First-principles data

- ZnAc2Ge (Fm-3m, no. 225), on the lattice of Ac2ZnSn: LAK density of states within about 0.2 eV of the Fermi level 0.787 states/eV per atom, mean Fermi velocity 4.526 10⁵ m/s